## Nb8PdGe2Sb4 (I-42m)
DFT-r2SCAN results
unscreened plasma energy of the conduction electrons: 2.96 eV
minimum unscreened plasma energy over polarizations: 2.90 eV
lowest plasmon excitation energy: 19.42 eV
absorptance averaged over the solar spectrum in the opaque limit: 45 %
VLT (10 nm film): 23 %
width of the hyperbolic frequency range: 0.00 eV

## Ca2ScPd9 (P4/mmm)
DFT-r2SCAN results
unscreened plasma energy of the conduction electrons: 4.13 eV
minimum unscreened plasma energy over polarizations: 4.07 eV
lowest plasmon excitation energy: 8.95 eV
absorptance averaged over the solar spectrum in the opaque limit: 46 %
VLT (10 nm film): 23 %
width of the hyperbolic frequency range: 0.00 eV

## SnCuNi₂ (Fm3̄m, #225)
DFT-r2SCAN results
unscreened plasma energy of the conduction electrons: 6.87 eV
lowest plasmon excitation energy: 14.05 eV
plasmonic figure of merit −ε′/ε″ at 633 nm: 0.25
absorptance averaged over the solar spectrum in the opaque limit: 39 %
VLT (10 nm film): 43 %
average interband contribution to Im(ε) in the 800–2500 nm range: 7.5

## Hf6PdIn2 (P-62m)
DFT-r2SCAN results
unscreened plasma energy of the conduction electrons: 3.67 eV
minimum unscreened plasma energy over polarizations: 1.74 eV
lowest plasmon excitation energy: 14.66 eV
absorptance averaged over the solar spectrum in the opaque limit: 45 %
VLT (10 nm film): 23 %
width of the hyperbolic frequency range: 0.00 eV

## Y5RuAu2 (Pbam)
DFT-r2SCAN results
unscreened plasma energy of the conduction electrons: 2.14 eV
minimum unscreened plasma energy over polarizations: 1.69 eV
lowest plasmon excitation energy: 12.36 eV
plasmonic figure of merit −ε′/ε″ at 633 nm: 0.05
absorptance averaged over the solar spectrum in the opaque limit: 45 %
VLT (10 nm film): 31 %

## Sc₈Ge₃PTe₄ (R3̄m, #166)
DFT-r2SCAN results
unscreened plasma energy of the conduction electrons: 2.69 eV
minimum unscreened plasma energy over polarizations: 2.39 eV
lowest plasmon excitation energy: 0.63 eV
spectral width of the transmission window above the plasmon: 0.00 eV
absorptance averaged over the solar spectrum in the opaque limit: 58 %
VLT (10 nm film): 36 %

## PtCa₂Ge₂ (C2/m, #12)
DFT-r2SCAN results
unscreened plasma energy of the conduction electrons: 3.46 eV
minimum unscreened plasma energy over polarizations: 2.00 eV
lowest plasmon excitation energy: 13.62 eV
absorptance averaged over the solar spectrum in the opaque limit: 52 %
VLT (10 nm film): 32 %
width of the hyperbolic frequency range: 0.06 eV

## Pd₃BaGe (Imma, #74)
DFT-r2SCAN results
unscreened plasma energy of the conduction electrons: 3.46 eV
minimum unscreened plasma energy over polarizations: 3.33 eV
lowest plasmon excitation energy: 10.88 eV
absorptance averaged over the solar spectrum in the opaque limit: 48 %
VLT (10 nm film): 27 %
width of the hyperbolic frequency range: 0.00 eV